Simulation summary

[HSE] carbon interstitial (C_i) in the vicinity of the SiO2–4H-SiC(1-100) interface, 0.9 Å into the 4H-SiC from interface 1, bonded to 3 C at charge +2, bonded to 3 C + 1 Si at charge -4 (remark: one site in one model; a metastable level; includes a wider rearrangement of the stack; the defect moves or rebonds away from this site; not converged with the cell's size; an unsure charge correction; this method missed its lab check): defect level (-1/-2) above EV of 4H-SiC = 1.48 eV, -1/-2 ionization level below the CBM of 4H-SiC = 1.66 eV, Fermi level above the amorphous SiO2 VBM at which charge states -1 and -2 have equal formation energy = 3.63 eV, (-1/-2) charge transition level below the CBM of amorphous SiO2 = 3.84 eV